Formula & Space group & Functional & Result \\
\hline
rhombohedral Cr$_2$Rh$_4$Ga$_2$Al$_5$ & R$\bar{3}$m & DFT-r2SCAN & density ρ 7.05 g/cm^3; cohesion energy 4.76 eV atom⁻¹; total density of states (TDOS) at E$_F$ 0.279 per eV per atom \\
BaAgCuAlSe4 & I-4 & r²SCAN+rVV10 & density ρ 5.50 g/cm^3; formation energy ΔE$_{cp}$ relative to the most competing phases 44 meV per atom; cohesion energy 4.01 eV atom⁻¹; total density of states (TDOS) at E$_F$ 0.28 per eV per atom \\
Tl3TaS2 & P-6m2 & r²SCAN+rVV10 & density ρ 9.94 g/cm^3; formation energy ΔE$_{cp}$ relative to the most competing phases 29 meV per atom; cohesion energy 4.25 eV atom⁻¹; total density of states (TDOS) at E$_F$ 0.33 per eV per atom \\
cubic (NO)(PF$_6$) & Pa$\bar{3}$ & BSE on r²SCAN & O K-edge linear dichroism 0.00 Mb; BSE depth of the lowest-energy O K-edge XAS peak below the CBM 8.5 eV \\